First-principles data

ZrSiO4 (I41/amd), La on Zr's site next to a vacancy of O, charge 0, spin 1/2, about Cs symmetry, nucleus: Zr with 7 O at 2.06 to 2.26 Å, 3.17 Å from the atom with the most spin by DD-PBE0 on HSE06 geometries (remark: this charge is never the stable one; the isotropic part lacks core polarization) => axial ⁹¹Zr hyperfine coupling b (A∥ = a + 2b) -2.74 MHz
monoclinic ZrO2 (P21/c), Hf on Zr's site next to interstitial O, charge -1, spin 1/2, about C1 symmetry, nucleus: Zr with 8 O at 2.07 to 2.36 Å, 2.21 Å from the atom with the most spin by PBEsol on HSE06 geometries (remark: this charge is never the stable one; the isotropic part lacks core polarization) => axial ⁹¹Zr hyperfine coupling b (A∥ = a + 2b) 0.32 MHz